| formula | case | functional | remark | log10 of the equilibrium fractional coverage by the intact molecule at 250 °C, ignoring reactions |
|---|---|---|---|---|
| non-crystalline SiO2 with 4.1 surface OH groups per square nanometer | tricarbonyl(trimethylenemethane)ruthenium adsorbed on a full inhibitor layer of 1,3-diisopropylimidazol-2-ylidene (bound by IiPr + H* → C9H17N2*; 0.7 per nm²), surface cell area 1.45 nm², p = 10 Pa | transition-state theory on HSE06-D3(BJ)//r2SCAN+rVV10 | not checked against measurements; one patch of a glass that a learned potential made; the slab has a lower form; with estimated vibrations | -7.7 |
| hydroxylated monoclinic HfO2(-111) surface with 2.3 terminal and 2.3 bridging OH groups per nm² | HfCl4 adsorbed on a full inhibitor layer of butanethiol (bound by BuSH + OH* → C4H9S* + H2O; 3.8 per nm²), less one molecule per cell,, surface cell area 1.31 nm², p = 10 Pa | transition-state theory on rev-vdW-DF2//r2SCAN+rVV10 | not checked against measurements; with estimated vibrations | -0.1 |
| clean TiN(100) | tricarbonyl(trimethylenemethane)ruthenium adsorbed on a full inhibitor layer of octylphosphonic acid (bound by OctPO3H2 → PC8H18O3* + ½ H2; 5.0 per nm²), less one molecule per cell,, surface cell area 1.78 nm², p = 10 Pa | transition-state theory on optB88-vdW//r2SCAN+rVV10 | not checked against measurements; its electronic state is in doubt; with estimated vibrations | -8.0 |